Within RPBE//rev-vdW-DF2, the reaction Mo(N(CH3)2)* + H* → Mo* + HN(CH3)2* on Mo(321) (remark: this method puts whole depositions too far uphill) is found to have a ΔE$_{rxn}$ (species adsorbed separately) of 0.72 eV.

the reaction cyclo[C(CHCH3)CHCHCHCHCH]* → cyclo[C(CHCH2)CHCHCHCHCH]* + H* on Ru(0001) precovered with 2.0 CN per nm² (1.02 nm² cell) was studied in RPBE//rev-vdW-DF2 (remark: not checked against measurements), where its ΔE$_{rxn}$ (species adsorbed separately) equals -0.09 eV.

The reaction O-H* + SiH(NMe2)3 → O-SiH(NMe2)2* + HNMe2 (SiH(NMe2)3 = tris(dimethylamino)silane) at a full inhibitor layer of (dimethylamino)trimethylsilane (bound by SiMe3(NMe2) + H* → SiC3H9* + C2H7N; 2.8 per nm²) on amorphous SiO$_2$ with 4.1×10¹⁴ OH/cm² (A = 1.45 nm² per cell) was studied in HSE06-D3(BJ)//r2SCAN+rVV10 (remark: not checked against measurements; one patch of a glass that a learned potential made; the slab has a lower form), where its reaction energy between isolated reactants and isolated products equals 0.39 eV.